Compound & Space group & Case & Method & Electronic density of states near the Fermi level (within about 0.2 eV) [states/eV per atom] \\
\hline
ordered Si$_{0.5}$Ge$_{0.125}$Sn$_{0.375}$ & P2 & -1.2% uniaxial deformation along [001] & DFT-LDA & 0.033 \\